Simulation summary

compound; system; method; remark; change in defect formation energy at -1.5% volumetric strain under hydrostatic deformation, charge state +1, Fermi level at the VBM [meV]; change in defect formation energy at +1.5% volumetric strain under hydrostatic deformation, charge state +1, Fermi level at the VBM [meV]; strain-induced shift in formation energy under -2% in-plane biaxial strain on (001), q = +1, EF = E_VBM [meV]; strain-induced shift in formation energy under +2% in-plane biaxial strain on (001), q = +1, EF = E_VBM [meV]; ΔEf (q = +1, EF = E_VBM) at -1% strain under uniaxial stress along [100] [meV]; ΔEf (q = +1, EF = E_VBM) at +1% strain under uniaxial stress along [100] [meV]
monoclinic gallia; H at an interstitial site, lowest-energy structure taken separately for each charge; HSE06 hybrid DFT; not checked against measurements; 49; -50; 64; 7; 17; -16